Simulation summary

interstitial O near the interface of amorphous Al2O3 on amorphous InGaZnO4 (3.9 Å into the amorphous InGaZnO4 from interface 1, bonded to 1 Ga + 2 O at charge +2, bonded to 1 Ga + 2 In at charge -2) was studied in TASK (remark: one site in one model; a metastable level in HSE06; the glass itself may hold the carrier; the same calculation in HSE06 missed its lab check), where its trap energy ET − EV for the 0/-1 transition, with respect to the a-InGaZnO4 valence band equals 0.58 eV and its trap energy ET − EV for the -1/-2 transition, with respect to the a-InGaZnO4 valence band equals 0.63 eV.

Within transition-state theory on r2SCAN+rVV10, the reaction O-H* + SiH3(NiPr2) → O-SiH3* + HNiPr2 (SiH3(NiPr2) = (diisopropylamino)silane) on methylated amorphous SiO2 (a model of SiOCH), with 2.8 Si-CH3 and 1.4 OH per nm² (1.45 nm² cell, gas at 10 Pa) (remark: this method missed its lab check on sticking probabilities; one patch of a glass that a learned potential made; the slab may have a lower form) is found to have an Arrhenius activation energy at 250 °C, relative to the adsorbed state of 0.37 eV, a log10(ν / s⁻¹) of the reaction out of the adsorbed state at 250 °C of 11.8, a log10 of the first-order rate constant for reaction of the adsorbed species, in s⁻¹, at 250 °C of 8.2, a log10 of the backward rate constant (s⁻¹) at 250 °C of 3.8 and a base-10 logarithm of the reactive sticking coefficient, 250 °C of -4.1.

Within r2SCAN+rVV10, Ni_3/O-TiN(111) (full O layer on the next N sites) (lowest-energy isomer identified, without surface reaction) (remark: this method missed its lab check; an idealized termination) is found to have an energy gain per atom on clustering of isolated adatoms (positive if clustering is favorable) of 0.48 eV, an excess energy per atom relative to the bulk metal of 1.86 eV and an average binding energy per atom of the supported cluster, free-atom reference (positive = bound) of 2.99 eV.

the gas-phase dissociation HfCp(NMe2) → Hf(NMe2) + Cp was studied in PBE0-D3(BJ)//ωB97X-D3(BJ) (remark: not checked against measurements), where its ΔE_diss(0 K) equals 4.16 eV.

Within B2GP-PLYP-D3(BJ)//ωB97X-D3(BJ), the gas-phase dissociation Si(NH2)(NMe2) → Si(NH2) + NMe2 (remark: not checked against measurements) is found to have a ΔE_diss(0 K) of 3.74 eV.

An isolated 0.78 nm thick (111) slab of cubic Ru-Al compound RuAl (Pm-3m) (9-atomic-layer slab, Al termination on both surfaces, ordered N overlayer adsorbed on the upper one at a coverage of 6.5 atoms/nm², 300 K, current ∥ [1-21]) was studied in RPBE on rescaled r2SCAN geometries (remark: not checked against measurements), where its ballistic conductance per unit width G/W equals 4.29 G₀/nm, its area-specific ballistic conductance G_bal/A equals 0.424 ×10¹⁵ S/m², its area-normalized ballistic conductance relative to bulk equals 0.318, its σ/σ_bulk (same constant τ) equals 0.166 and its ballistic conductance relative to the clean film along the same crystal direction equals 0.822.

The band of the N-C stretch of CH2 bonded to C and N (mixed with the N-C stretch of CH3 bonded to N; skeletal bend at Si bonded to four N; the highest in wavenumber of 3 such; one mode per cell) at the reacting site after the step Hf(NEtMe)4 → Hf(NEtMe)3* + NEtMe* on bare β-Si3N4(0001) (1.5 nm² cell) was studied in r2SCAN+rVV10 (remark: the product may have lower forms), where its mean length of the bonds involved in the stretch equals 1.452 angstrom, its Cartesian force constant of the bonded pair projected onto the bond axis equals 18.6 eV/Å² and its participation of the named motion in the band equals 27 %.

A surface Ir atom (bonded to 9 Ir, and to C of the adsorbate; 1.2 Å below the adsorbate-free surface's top heavy atom) beside intact adsorbed benzene on Ir(111)-(2×2) with 0.25 ML of O in fcc sites (at a coverage of 0.98/nm²) was studied in r2SCAN ΔSCF on r2SCAN+rVV10 geometries (remark: its lab check passed, but had no case like this; a bond of the surface opens), where its EB(Ir 4f7/2) (EF = 0, calibrated to one experimental line) equals 60.37 eV, its Ir 4f7/2 binding energy shift relative to the substrate peak equals -0.44 eV, its Ir 4f7/2 XPS shift due to initial-state effects, measured from the substrate's own peak equals -0.56 eV and its final-state relaxation term in BE(Ir 4f7/2) − BE(substrate Ir 4f7/2) equals 0.12 eV.